Calculated properties

DFT (LDA) predicts that Cs$_4$IrS$_2$O$_2$ [P-1] (remark: doubtful: it includes the strain energy of another functional's geometry) has a mixing energy relative to Cs$_4$IrO$_4$ and Cs$_4$IrS$_4$ in the C2/m structure of -14.91 meV atom⁻¹.

DFT-HSE06 gives Pt$_2$Cu [Pnma] (remark: doubtful: it includes the strain energy of another functional's geometry) an E$_f$ of -0.17 eV per atom.

DFT-PBEsol gives CoPd2Ge8 [P-1] an E$_f$ of -0.11 eV per atom.

WC gives FeSbSe(010) [P2$_1$/c] (6.0 Å film) (remark: doubtful: the gap is so narrow that the bands may be crossed or inverted) a theoretical VBM–CBM gap of 0.10 eV.

r²SCAN+D4 gives a sheet of CuAsF5 [C2/c] (1 layer) (remark: not the ground state; doubtful) an effective mass of electrons of 1.82 m_0.

PET-OMat-S (machine-learned potential) predicts that Cu substituting for Fe (next to 8 Fe) in Fe9PtNi2 [P4/mmm] (1 in 18) has a ΔE$_{sub}$ of 0.31 eV.

DFT-HSE06 gives MgYAu$_2$Zn$_2$(11-20) [P-3m1] (4.4 Å film) a theoretical VBM–CBM gap of 0.00 eV.

PET-OMAD-S (machine-learned potential) predicts that the (10-10) surface of Pt3SeTe5 [P31m] (6.0 Å film) has a surface energy γ of 0.85 J/m^2.